First-principles data

According to r2SCAN+D3(BJ)-ATM, arsenic on the phosphorus site (As_P) (site 1 of 3) in monoclinic ordered In0.6Ga0.4P (space group C2) (substituted fraction x = 1/15) has a substitution energy of 0.08 eV.

According to DFT (r2SCAN), bismuth on the arsenic site (Bi_As) (8-fold site) in monoclinic tungsten diarsenide (WAs2) (space group C2/m) (substituted fraction x = 1/24) has a substitution energy of 1.72 eV.

According to hybrid DFT (HSE06), cadmium on the aluminum site (Cd_Al) (6-fold site) in monoclinic Al7Ag2Y3 (space group C2/m) (substituted fraction x = 1/21) (remark: doubtful: it includes the strain energy of another functional's geometry) has a substitution energy of 0.68 eV.

According to DFT (r2SCAN), lead on the bismuth site (Pb_Bi) in cubic BiLiCs2Cl6 (space group Fm-3m) (substituted fraction x = 1/4) has a substitution energy of 0.89 eV.

At the PET-OMat-S (machine-learned potential) level, gold on the silver site (Au_Ag) in tetragonal AgMn2Hf3 (space group P4/mmm) (substituted fraction x = 1/4) shows a substitution energy of -0.97 eV.

At the rev-vdW-DF2 level, selenium on the sulfur site (Se_S) (3-fold site) in stibnite antimony trisulfide (space group Pnma) (substituted fraction x = 1/24) (remark: doubtful: it includes the strain energy of another functional's geometry) shows a substitution energy of 0.20 eV.

At the WC level, carbon on the oxygen site (C_O) (site 2 of 2) in magnesium metasilicate post-perovskite (space group Cmcm) (substituted fraction x = 1/36) (remark: doubtful: it includes the strain energy of another functional's geometry) shows a substitution energy of 8.27 eV.

According to hybrid DFT (HSE06), I substituting for Te in AgCu2SbTe4 (space group I-42m) (1 in 20) has a substitution energy of 0.16 eV.